Simulation summary

formula  symmetry  system  theory  remark  result
B2 NiAl  Pm-3m  S on Al's site  r²SCAN  not checked against measurements  isotropic elastic dipole (positive for lattice expansion) 1.1 eV
diamond (C)  -  Heᵢ, most stable configuration on the diffusion path  PBEsol  the same calculation in r2SCAN missed its lab check  isotropic elastic dipole in charge state 0 (positive for lattice expansion) 11.6 eV
bcc W  -  Si_W  r²SCAN  the same calculation in PBEsol missed its lab check  isotropic elastic dipole (positive for lattice expansion) -6.5 eV
zinc-blende InP  F-43m  O on P's site, in its lowest form at each charge  r²SCAN  -  principal value of the isotropic elastic dipole tensor, P, for q = +1 and E_F = E_VBM (positive = expansive) -8.4 eV
CaF2  Fm-3m  Na on Ca's site, in its lowest form at each charge  HSE06  not checked against measurements  principal value of the isotropic elastic dipole tensor, P, for q = -1 and E_F = E_VBM (positive = expansive) 2.4 eV
c-Si  -  Osᵢ, ground-state configuration in each charge state  DD-r²SCAN  -  principal value of the isotropic elastic dipole tensor, P, for q = -1 and E_F = E_VBM (positive = expansive) -0.9 eV
Ni  Fm3̄m  Hᵢ, most stable configuration on the diffusion path  RPBE  this method missed its lab check  isotropic elastic dipole (positive for lattice expansion) 2.5 eV
cubic GaAs  -  Mnᵢ, most stable configuration on the diffusion path  r²SCAN  this method missed its lab check  principal value of the isotropic elastic dipole tensor, P, for q = +2 and E_F = E_VBM (positive = expansive) 8.3 eV
cubic GaP  -  Si_Ga, ground-state configuration in each charge state  DD-r²SCAN  not checked against measurements  principal value of the isotropic elastic dipole tensor, P, for q = +1 and E_F = E_VBM (positive = expansive) -1.6 eV
B1 TiC  -  Ta_Ti  RPBE  not checked against measurements  isotropic elastic dipole (positive for lattice expansion) 3.3 eV
Cu  Fm-3m  W on Cu's site  RPBE  the same calculation in PBEsol missed its lab check  isotropic elastic dipole (positive for lattice expansion) 4.0 eV
zinc-blende Si₀.₅Ge₀.₅  -  Os_Si, ordered alloy, ground-state structure in each charge state  r²SCAN  the same atoms are lower as another defect; not checked against measurements  isotropic elastic dipole in charge state 0 (positive for lattice expansion) 0.2 eV
Ta  Im-3m  Al on Ta's site  PBEsol  this method missed its lab check  isotropic elastic dipole (positive for lattice expansion) -2.3 eV
beta-SiC  -  Se_C, ground-state configuration in each charge state  DD-r²SCAN  not checked against measurements  principal value of the isotropic elastic dipole tensor, P, for q = +2 and E_F = E_VBM (positive = expansive) 19.5 eV
diamond-cubic Ge  -  Si_Ge, ground-state configuration in each charge state  HSE06  -  isotropic elastic dipole in charge state 0 (positive for lattice expansion) -1.6 eV
bcc Nb  -  In_Nb  r²SCAN  the same calculation in PBEsol missed its lab check  isotropic elastic dipole (positive for lattice expansion) 3.4 eV
Rh  Fm-3m  interstitial N, in the lowest form on its migration path  PBEsol  this method missed its lab check  isotropic elastic dipole (positive for lattice expansion) 15.1 eV
fcc Au  -  Cr_Au  RPBE  the same calculation in PBEsol missed its lab check  isotropic elastic dipole (positive for lattice expansion) -1.6 eV
Mo  Im3̄m  Y_Mo  RPBE  the same calculation in PBEsol missed its lab check  isotropic elastic dipole (positive for lattice expansion) 12.7 eV
cubic ZrN  -  Oᵢ, most stable configuration on the diffusion path  r²SCAN  not checked against measurements  isotropic elastic dipole (positive for lattice expansion) 18.1 eV
rock-salt TiN  Fm-3m  Ir on Ti's site  RPBE  not checked against measurements  isotropic elastic dipole (positive for lattice expansion) 3.8 eV
CsCl-type RuAl  -  Sn_Ru  r²SCAN  not checked against measurements  isotropic elastic dipole (positive for lattice expansion) 11.7 eV
zinc-blende AlAs  F-43m  vacancy of Al, in its lowest form at each charge  DD-r²SCAN  the spin is unsure; not checked against measurements  isotropic elastic dipole in charge state 0 (positive for lattice expansion) -2.2 eV
c-BN  -  Mn_B, ground-state configuration in each charge state  DD-r²SCAN  not checked against measurements  principal value of the isotropic elastic dipole tensor, P, for q = -1 and E_F = E_VBM (positive = expansive) 30.4 eV